The initial uptake of MoCl5 after the inhibitor benzaldehyde (100 Pa; a full layer wherever it stays) on bare Mo(110) vs. a-SiO₂ (4.1 OH/nm²) (precursor gas at 10 Pa) was studied in transition-state theory on rev-vdW-DF2//r²SCAN+rVV10 (no better than guessing on published processes) (remark: this method missed its lab check on sticking probabilities; first steps on ideal surfaces, not a film's selectivity; one patch of a glass that a learned potential made; the slab has a lower form; this approach missed its lab check on selectivity; uptake on Mo(110) may be too high; uptake on SiO2 may be too low), where its log10 of the uptake rate on Mo(110) over that on SiO2 (250 °C) equals 2.0, its log10 of the uptake rate on Mo(110) over that on SiO2 (400 °C) equals 2.5 and its log10 of the uptake rate on Mo(110) over that on SiO2 (550 °C) equals 2.8.